DFT results

monoclinic Ag₂CdSiTe₂Se₂(001) surface in C2, no. 5, outermost layer half a plane of Cd, subsurface Te / r²SCAN+rVV10 / surface energy: 0.47 J/m2